h-BN, nearest-neighbor H_i–Mg_B pair, at the measured lattice, charge -1, spin 1/2, about Cs symmetry, nucleus: N with 3 B at 1.44 to 1.49 Å, 4.17 Å from the atom with the most spin, mean of 2 alike; HSE (remark: this charge is never the stable one); isotropic part of the nitrogen-14 hyperfine tensor: 0.75 MHz; axial part b of the ¹⁴N hyperfine interaction (A∥ = a_iso + 2b): 0.14 MHz; ¹⁴N nuclear quadrupole coupling constant: 0.46 MHz; η_Q: 0.70; Voronoi atomic spin population ρ: 0.002 electrons
Si2N2O in Cmc21, No. 36, nearest-neighbor P_Si–C_N pair, charge +1, spin 1/2, about C1 symmetry, nucleus: N with 3 Si at 1.71 to 1.74 Å, 2.84 Å from the atom with the most spin; HSE; isotropic part of the nitrogen-14 hyperfine tensor: 5.57 MHz; axial part b of the ¹⁴N hyperfine interaction (A∥ = a_iso + 2b): 1.68 MHz; ¹⁴N nuclear quadrupole coupling constant: -2.16 MHz; η_Q: 0.07; Voronoi atomic spin population ρ: 0.030 electrons; spin-up minus spin-down s occupation in the atom's PAW sphere: 0.002 electrons
wurtzite AlN, nearest-neighbor Ti_Al–Si_Al pair, charge +1, spin 1/2, about C1 symmetry, nucleus: N with 3 Al at 1.87 to 1.88 Å and 1 Ti at 2.06 Å, 2.06 Å from the atom with the most spin; r2SCAN on HSE06 geometries (remark: in a test radical the isotropic part was over 25% off the all-electron value); isotropic part of the nitrogen-14 hyperfine tensor: -1.42 MHz; axial part b of the ¹⁴N hyperfine interaction (A∥ = a_iso + 2b): 1.27 MHz
alpha-Al2O3, nearest-neighbor N_O–F_O pair, charge -1, spin 1/2, about C1 symmetry, nucleus: N with 4 Al at 1.83 to 1.90 Å, part of the defect, 3.24 Å from the atom with the most spin; DD-PBE0 on HSE06 geometries (remark: this charge is never the stable one); isotropic part of the nitrogen-14 hyperfine tensor: 11.9 MHz; axial part b of the ¹⁴N hyperfine interaction (A∥ = a_iso + 2b): 0.80 MHz; ¹⁴N nuclear quadrupole coupling constant: -0.66 MHz; Voronoi atomic spin population ρ: 0.023 electrons